With PBEsol+D3(BJ), we obtain for C4H10N2O2 [Pnma] (+1.6% biaxial strain in the (100) plane) a calculated electronic band gap of 4.30 eV.
With DFT-PBEsol, we obtain for Hf2Nb3RuN6 [Amm2] an atomic volume of 10.8 Å3/atom.
Calculations on manganese iron arsenide (Mn2FeAs) [F-43m] with DFT-PBEsol yield a net magnetization of 0.75 Bohr magnetons per atom.
Calculations on Pb6SSe4Te [P3m1] with DFT (LDA) (remark: doubtful) yield a CBM effective mass of 0.13 m_0.
Calculations on Hf2CN4 [P-3m1] with PET-OMat-S+D3(BJ) (machine-learned potential) yield a K0 of 176 GPa.
With EAM (force field), we obtain for the Ta-Pd-Pt compound Ta6PdPt [Pm-3] (+1.6% uniaxial strain along [111]) an atomic volume of 18.3 Å3/atom.
Calculations on the Zr-Co-Ni-Cu compound ZrCoNiCu [Pmmm] (on the lattice of TiCoNiCu) with DFT-PBEsol yield a longitudinal wave velocity of the polycrystalline aggregate of 6.797 km/s, a polycrystalline transverse sound velocity of 3.494 km/s and a θD from elastic constants of 517.1 K.
With rev-vdW-DF2, we obtain for Sc4SSe3Te2 [R3m] a heat of formation of -1.57 eV/atom.
Calculations on Bi3Sr4SbO14 [C2/m] with DFT-r2SCAN (remark: doubtful) yield a hole eff. mass (directional harmonic avg.) of 2.102 m_0.
Calculations on the Mg-Pd-Zn-Ga compound MgPd4Zn2Ga [P4/mmm] with PET-OMat-S (machine-learned potential) yield an atomic volume of 14.9 Å3/atom.
With DFT-HSE06, we obtain for the Ta-Nb-Mo-W compound TaNb2Mo2W6 [Cm] an atomic volume of 16.2 Å3/atom.
Calculations on KAgO2 [C2/m] with vdW-DF2 yield a CBM effective mass of 0.88 m_0.
With AM05, we obtain for the Ti-Co-Pt compound TiCo6Pt5 [Cmmm] an average DOS within approximately ±0.4 eV of the Fermi level of 1.215 states/eV per atom, a spin polarisation near the Fermi level of -56.51 % and a highest spin moment of any atom of 1.548 Bohr magnetons.
Calculations on CdCu2SiTe4 [Ama2] with B3PW91 yield a calculated electronic band gap of 1.56 eV.
With DFT-r2SCAN, we obtain for HfCoNiSi2 [Cccm] an atomic volume of 13.2 Å3/atom.
With DFT-PBEsol, we obtain for rhenium iron rhodium germanide (ReFeRhGe) [F-43m] a net magnetization of 0.66 Bohr magnetons per atom.
With DFT-PBEsol, we obtain for Cu4SnGeTe6 [Cm] (-1% uniaxial strain along [010]) an average DOS within approximately ±0.4 eV of the Fermi level of 0.235 states/eV per atom, a strain energy of 0.611 meV per atom and a σ_uniaxial (tensile > 0) of -0.683 GPa.
With DFT-r2SCAN, we obtain for Ti4Al2CN [P-31m] a heat of formation of -1.08 eV/atom.
Calculations on SnPb2SrTe3S [Pm] with DFT-HSE06 yield a calculated minimum direct band gap of 1.327 eV and a hole eff. mass (directional harmonic avg.) of 0.154 m_0.
With HSE06+D3, we obtain for cinnabar-type HgO (remark: doubtful) a hole eff. mass (directional harmonic avg.) of 1.632 m_0.
Calculations on Cd3Hg2S5 [Imm2] (+0.75% biaxial strain in the (001) plane) with DFT-PBEsol yield an atomic volume of 25.2 Å3/atom.
Calculations on Ca2Hf7O16 [R-3] with HSE06+BSE yield a binding energy of the lowest Q = 0 exciton of 0.528 eV and a n(589 nm) with excitonic effects of 2.099.
Calculations on CuZn3Hg2Mg2S8 [Pm] (on the lattice of Mg2Hg2Zn3CdS8) with PBEsol+DMFT yield a calculated electronic band gap of 0.00 eV.
With DFT-PBEsol, we obtain for the Sc-Nb-Al compound ScNb2Al4 [I4/mmm] an atomic volume of 17.5 Å3/atom.
With DFT-r2SCAN, we obtain for CN [Pnnm] an atomic volume of 6.1 Å3/atom.
Calculations on silver tin indium telluride (AgSn2InTe4) [Imma] (Imma order with 62% unlike pairs) with DFT-PBEsol yield an average DOS within approximately ±0.4 eV of the Fermi level of 0.421 states/eV per atom and a ΔE vs. P2/m order of 28.52 meV per atom.
Calculations on AlGa3NAs3 [R3m] with DFT-PBEsol yield a reflectivity at 589 nm of 33.21 %, a refractive index at 589 nm of 3.642, an extinction coefficient k at 589 nm of 0.511, a refractive index at 193 nm of 1.416 and an extinction coefficient k at 193 nm of 2.550.
Calculations on the W-Mn-Pt-Ni compound W2MnPtNi2 [P4mm] with LAK (remark: not the ground state; doubtful: it includes the strain energy of another functional's geometry) yield a heat of formation of 0.02 eV/atom.
Calculations on cesium gallium bromide (CsGaBr6) [P1] with WC (remark: doubtful) yield a hole eff. mass (directional harmonic avg.) of 1.983 m_0.
Calculations on Ti4C3Sb [R-3m] with DFT-PBEsol yield a heat of formation of -0.83 eV/atom.
Calculations on Hf2LuCo9 [R-3m] with DFT-r2SCAN yield a net magnetization of 0.95 Bohr magnetons per atom.
With DFT-PBEsol, we obtain for hafnium chromium aluminum carbide (HfCr2AlC2) [P63/mmc] an atomic volume of 11.6 Å3/atom.